r2SCAN predicts that MnNi6Rh2 (space group C2/m) (remark: metallic, and in good metals electrons carry most of the heat) has a Pugh's ratio B/G of 2.10, a v_l of 5.75 km/s, a shear-wave speed c_s of 3.10 km/s, an average sound speed v_avg of 3.46 km/s, a T_Debye of 454 K and a lower limit of lattice thermal conductivity of 1.3 W m⁻¹ K⁻¹.
r2SCAN predicts that Ca2PtAu3Al4 (space group P-4m2, no. 115) has a DOS at the Fermi level (SOC included) of 0.45 per eV per atom.
r2SCAN+U gives Sr3YCo2O8 (space group Pm, no. 6) an Y 4d orbital occupancy per atom of 1.2, a barycentre of the filled part of the Y 4d band referenced to the Fermi energy of -2.85 eV, a Co 3d orbital occupancy per atom of 7.0, a barycentre of the filled part of the Co 3d band referenced to the Fermi energy of -3.79 eV, an O 2p orbital occupancy per atom of 5.1 and a barycentre of the filled part of the O 2p band referenced to the Fermi energy of -2.59 eV.
r2SCAN predicts that AgAu3Zn4 (space group R-3m, no. 166) has a volume of 16 A^3/atom.
r2SCAN gives CrPd12Pt3 (space group P4/mmm) a formation energy of -0.1 eV/atom.
r2SCAN gives Ba2RhAuZn6 (space group Fm-3m) a PDOS(E_F) of barium 5d orbitals per eV per atom of Ba of 1.20, a PDOS(E_F) of rhodium 4d orbitals per eV per atom of Rh of 0.38, a PDOS(E_F) of gold 5d orbitals per eV per atom of Au of 0.050 and a PDOS(E_F) of zinc 3d orbitals per eV per atom of Zn of 0.005.
r2SCAN+rVV10 predicts that Ba12Pt5In (space group C2/m, no. 12) has a Ba 5p orbital occupancy per atom of 6.0, a barycentre of the filled part of the Ba 5p band referenced to the Fermi energy of -14.21 eV, a Pt 5d orbital occupancy per atom of 9.5, a barycentre of the filled part of the Pt 5d band referenced to the Fermi energy of -2.99 eV, an In 5s orbital occupancy per atom of 1.7 and a barycentre of the filled part of the In 5s band referenced to the Fermi energy of -5.11 eV.
r2SCAN gives Ag3Sb3O6(PO4)2 (space group P21/c, no. 14) a convex hull distance ΔE_hull of 0.0 meV per atom, a cohesive energy of 4.40 eV/atom, a density of 5.91 g/cm³ and a formation energy E_f calculated with spin–orbit coupling (SOC) of -1.539 eV/atom.